DFT results

formula, space group, functional, hole mass in the lightest direction [mₑ], hole mass in the heaviest direction [mₑ], holes' distance to the next band at their edge [eV], "electrons' least distance to the next band, among the states near their edge [eV]", "least vertical distance from the holes' band to the next, near its edge, in r2SCAN [eV]"
AlCd2InS4, I-42m, "a calculation of effective masses (r2SCAN on HSE06's structure, without spin-orbit coupling)", 0.46, 4.25, 1.92, 1.05, 1.84